First-principles data

Crystal & Symmetry & Case & Functional & Remark & Result \\
\hline
amorphous Si3N4 with 4.3 NH2 and 4.3 NH per nm² & - & reaction [C8H17O3P]H* + MoCl5 → [C8H17O3P]MoCl4* + HCl at a full inhibitor layer of octylphosphonic acid (bound by OctPO3H2 + NH2* → PC8H18O3* + NH3; 4.3 per nm²), 1.16 nm² cell & r2SCAN+rVV10 & not checked against measurements; from a constrained structure, not a true saddle; its edge-sharing tetrahedra may be unusually reactive; one patch of a glass that a learned potential made; the products lie above the transition state; the slab has a lower form & ETS − E(separated reactants) 1.71 eV \\
a free-standing (001) film of 6 cation layers cut from polar orthorhombic (Pca21) HfO2 & - & polar axis c, 1×2 cell, with 3 × (OH⁻ added on the positive face and H⁺ added on the negative face) per 52 Å² cell & LDA on r2SCAN+rVV10 geometries & not checked against measurements & E_rel of the parent crystal (reference: bulk monoclinic P21/c) 48.6 meV per cation \\
splitting of chemisorbed HCN into adsorbed CH and a nitrogen adatom on Si-terminated Mo3Si(110) & - & - & r2SCAN+rVV10//rev-vdW-DF2 & not checked against measurements & surface reaction energy ΔE, each adsorbate in its own cell 0.15 eV \\
CoSi & P213 & free-standing 0.42 nm diameter [110] nanowire, 8 atoms per repeat, as Co4Si4 & PBEsol on rescaled r2SCAN geometries & this method missed its lab check on elements' work functions; partly reconstructed from the ideal cut & work function Φ 4.51 eV \\
bare Cu(111) & - & reaction Ru(dmbd)(CO)3 → Ru(dmbd)(CO)2* + CO* (Ru(dmbd)(CO)3 = tricarbonyl(2,3-dimethylbutadiene)ruthenium) at a full inhibitor layer of butylphosphonic acid (bound by BuPO3H2 → PC4H10O3* + ½ H2; 5.4 per nm²), 1.48 nm² cell & r2SCAN+rVV10 & not checked against measurements; a surface atom is drawn up, over an unknown barrier; from a constrained structure, not a true saddle; the inhibitors move aside, over an unknown barrier & ETS − E(separated reactants) 3.76 eV; activation energy Ea referenced to the adsorbed state 4.19 eV \\
α-quartz SiO2 & P3221 & P on O's site, charge 0, C1 symmetry & HSE06 at r2SCAN's lattice & - & average distance between the defect P atom and 2 neighboring Si atoms 2.161 Å \\
isolated H adatom on clean β-Mo2N(001) & - & - & r2SCAN+rVV10 & this method missed its lab check on barriers; the slab's magnetism may be an artefact & hopping barrier along the easiest diffusion direction 0.267 eV; Ea for hopping along the second-fastest diffusion direction 0.288 eV \\
aqueous Ge(GeH3)2(OH)-SiH3 + HF reaction (Ge–Si cleavage, SiGe cluster model) & - & 3 further explicit waters, etchant at 1 mol/L, direct path with no adduct & ωB97M-V/C-PCM//B3LYP-D4 & this method missed its lab check; the change with temperature is unreliable; ωB97M-V's barriers for Ge and SiGe are far above those from measured etch rates & log₁₀(k_TST/s⁻¹) per bond (80 °C, [etchant] = 1 M) -13.1 \\
gaseous CoO⁻ & - & quintet, anion of: cobalt monoxide & ωB97M-V//ωB97X-D3(BJ) & the triplet is spin-contaminated, so the true gap may differ much; a ground state's spin is unsure & ΔE_elec(triplet − quintet) 0.14 eV \\
bulk InF3 crystal & R-3c & etch reaction InF3(s) + CH3OH(g) → InF2(OCH3)(g) + HF(g) & r2SCAN+rVV10 & - & ΔE_rxn per atom removed (overall reaction) 3.96 eV \\
RhF5 adsorption on Si-terminated MnP-type RhSi(011), axes ordered b < a < c & - & - & detailed balance with unit sticking on optB88-vdW//rev-vdW-DF2 & the same calculation in rev-vdW-DF2 missed its lab check on binding energies & base-10 logarithm of the desorption rate constant in s⁻¹ at 200 °C -55.4; base-10 logarithm of the desorption rate constant in s⁻¹ at 300 °C -42.6; base-10 logarithm of the desorption rate constant in s⁻¹ at 400 °C -33.7 \\
Mg_In in free-standing monolayer InSe & - & - & hybrid DFT (HSE06) & such sites, shapes and spins missed their lab check & net spin magnetic moment (q = +1) 0.0 μB; d_min(Mg–Se) in charge state +1 2.49 Å; net Bader charge of Mg in the +1 charge state 1.60 e; net spin magnetic moment (q = 0) 1 μB; d_min(Mg–Se) in charge state 0 2.53 Å; net Bader charge of Mg in the 0 charge state 1.57 e \\
the gas-phase dissociative ionization e⁻ + Al(iPr)3 → Al(iPr)2⁺ + iPr + 2 e⁻ & - & - & B2GP-PLYP-D3(BJ)//ωB97X-D3(BJ) & not checked against measurements & thermodynamic threshold energy at 0 K 8.85 eV \\
neutral O atom interacting with a neutral Rh atom in vacuum & - & lowest electronic state found, relative to the separate atoms & scalar-relativistic LDA & not checked against measurements & pair interaction energy at an interatomic distance of 0.45 Å 971.8 eV; pair interaction energy at an interatomic distance of 0.5 Å 717.6 eV; pair interaction energy at an interatomic distance of 0.6 Å 385.9 eV; pair interaction energy at an interatomic distance of 0.7 Å 207.4 eV; pair interaction energy at an interatomic distance of 0.8 Å 113.6 eV; pair interaction energy at an interatomic distance of 0.9 Å 62.86 eV \\
amorphous In-Ga-O with In:Ga = 1:1 & - & O atom (bonded to 1 In and 2 Ga at 1.86 to 2.17 Å), defect-free, quenched sample 4 & r2SCAN with semicore states & such values missed their lab check; a learned potential made the glass & oxygen-17 quadrupolar coupling C_Q 4.05 MHz \\
dipolar dissociation (DD) channel e⁻ + PdO(OH) → O⁻ + [Pd(OH)]⁺ + e⁻ (gas phase) & - & - & CCSD(T)//ωB97X-D3(BJ) & not checked against measurements & thermodynamic threshold energy at 0 K 10.45 eV \\